Calculated properties

C4H10CuN12 [P2_1/c]
functional: r2SCAN+rVV10
NN N–H separation: 1.03 Å
NN C–H separation: 1.09 Å
N–N nearest-neighbor distance: 1.30 Å
NN C–N separation: 1.33 Å
NN Cu–N separation: 1.93 Å

UCo2Ge2 [I4/mmm]
functional: r²SCAN
unscreened intraband plasma energy: 3.99 eV
minimum Drude plasma frequency over polarization directions: 3.71 eV
lowest bulk plasmon energy: 16.76 eV
αs (opaque sample): 50 %
T_vis of a 10 nm film: 30 %
width of the hyperbolic frequency range: 0.00 eV

Al1 Ca1 Ga4 [P6/mmm]
functional: r²SCAN
ΔEf: -0.25 eV/atom

K2 Np2 S5 [Cmce]
functional: r²SCAN
NN Np–S separation: 2.70 Å
NN K–S separation: 3.14 Å

Ga2 La1 Mg1 Rh2 [P-3m1]
functional: r²SCAN
remark: metallic, and in good metals electrons carry most of the heat
Pugh's ratio B/G: 2.26
compressional wave velocity: 4.67 km s⁻¹
transverse sound velocity: 2.46 km s⁻¹
Debye velocity: 2.75 km s⁻¹
Debye temperature (ΘD): 307 K
minimum lattice thermal conductivity: 0.75 W/m·K

Cl6 Na1 Re1 Tl1 [P-31c]
functional: r2SCAN+rVV10
mean atoms-in-molecules (AIM) basin volume for Na: 9.2 Å^3
mean atoms-in-molecules (AIM) basin volume for Tl: 32.2 Å^3
mean atoms-in-molecules (AIM) basin volume for Re: 13.4 Å^3
mean atoms-in-molecules (AIM) basin volume for Cl: 32.5 Å^3

P1 Sb1 Ti2 [P6_3/mmc]
functional: r²SCAN
Vzz(Ti): -0.86 ×10²¹ V/m²
asymmetry parameter of the electric field gradient at Ti: 0.00
abs(CQ) for Ti: 5.13 MHz
frequency of the uppermost Ti NQR line: 1.10 MHz
Vzz(Sb): -9.18 ×10²¹ V/m²
asymmetry parameter of the electric field gradient at Sb: 0.00

Cu1 Sb1 Se3 Sr1 [P2_1/m]
functional: r2SCAN+rVV10
ΔEf: -0.91 eV/atom

As4 Hf1 Pd4 Ti1 Zr1 [Pm]
functional: r²SCAN
average net Bader charge per Hf atom: 1.73 e
average net Bader charge per Zr atom: 1.73 e
average net Bader charge per Ti atom: 1.46 e
average net Bader charge per Pd atom: -0.46 e
average net Bader charge per As atom: -0.77 e

Al3 Pt12 W1 [P4/mmm]
functional: r²SCAN
W 5d PDOS at EF (states/eV/W atom): 1.17
Pt 5d PDOS at EF (states/eV/Pt atom): 0.50
Al 3p PDOS at EF (states/eV/Al atom): 0.087

Au1 Cs2 H1 [Cmcm]
functional: r2SCAN+rVV10
ΔEf: -0.28 eV/atom

Ba2Ag6AuZn [C2/m]
functional: r²SCAN
unscreened intraband plasma energy: 3.52 eV
minimum Drude plasma frequency over polarization directions: 2.36 eV
lowest bulk plasmon energy: 7.73 eV
LSPR quality factor −ε′/ε″ (λ = 633 nm): 0.94
αs (opaque sample): 33 %
T_vis of a 10 nm film: 41 %

K2RhTe3O12 [R-3m]
functional: r²SCAN
electron band mass: 9.30 m0

Ni4GaAl3 [P4/mmm]
functional: r²SCAN
stiffness matrix element C11: 223 GPa
stiffness matrix element C12: 156 GPa
stiffness matrix element C13: 154 GPa
stiffness matrix element C33: 226 GPa
stiffness matrix element C44: 125 GPa
stiffness matrix element C66: 127 GPa

Mg2 Ru1 Si2 [C2/m]
functional: r²SCAN
modulus of rigidity (G): 47.3 GPa
modulus of elasticity in tension: 123 GPa
negative ratio of transverse to axial strain: 0.30
density: 4.07 g cm⁻³
K: 100 GPa
universal anisotropy factor AU: 0.55

Ge1 Na2 P2 [Ibam]
functional: r2SCAN shifted to the HSE06 gap
RI at 589 nm (along a): 2.87
index of refraction for b-polarized light (589 nm): 2.84
RI at 589 nm (along c): 3.28

Ba1 In4 Sr1 [Imm2]
functional: r²SCAN
ΔEf: -0.62 eV/atom

Cs3MoCl6 [P-31c]
functional: r2SCAN+U+rVV10
magnetisation μ0M: 0.088 T

D022 TaNi3 [I4/mmm]
functional: r²SCAN
Ta 5d orbital occupancy per atom: 4.1
barycentre of the filled part of the Ta 5d band referenced to the Fermi energy: -3.44 eV
Ni 3d orbital occupancy per atom: 8.8
barycentre of the filled part of the Ni 3d band referenced to the Fermi energy: -2.28 eV

P3 Sr1 [C2/m]
functional: r²SCAN
stiffness matrix element C44: 32.8 GPa
stiffness matrix element C55: 23.8 GPa
stiffness matrix element C66: 25.7 GPa
stiffness matrix element C15: 7.4 GPa
stiffness matrix element C25: 8.6 GPa
stiffness matrix element C35: -1.3 GPa

Y2Zn2Te [R-3m]
functional: r²SCAN
mean atomic volume: 24.2 Å^3/atom

Mo1 S6 V3 [P6_322]
functional: r²SCAN
Mo 4d orbital occupancy per atom: 5.2
barycentre of the filled part of the Mo 4d band referenced to the Fermi energy: -3.12 eV
V 3d orbital occupancy per atom: 3.9
barycentre of the filled part of the V 3d band referenced to the Fermi energy: -2.78 eV
S 3p orbital occupancy per atom: 4.4
barycentre of the filled part of the S 3p band referenced to the Fermi energy: -4.62 eV

Ba6 Br1 Ga2 I3 [C2/m]
functional: r2SCAN+rVV10
Ba 5p orbital occupancy per atom: 6.0
barycentre of the filled part of the Ba 5p band referenced to the Fermi energy: -14.52 eV
Ga 4s orbital occupancy per atom: 1.7
barycentre of the filled part of the Ga 4s band referenced to the Fermi energy: -5.26 eV
Ga 4p orbital occupancy per atom: 3.5
barycentre of the filled part of the Ga 4p band referenced to the Fermi energy: -0.57 eV

Ba1 Mn2 O8 V2 [I4_1/acd]
functional: r2SCAN+U
Vzz(Ba): -1.07 ×10²¹ V/m²
asymmetry parameter of the electric field gradient at Ba: 0.00
abs(CQ) for Ba: 6.10 MHz
frequency of the uppermost Ba NQR line: 3.05 MHz
Vzz(Mn): 1.47 ×10²¹ V/m²
asymmetry parameter of the electric field gradient at Mn: 0.76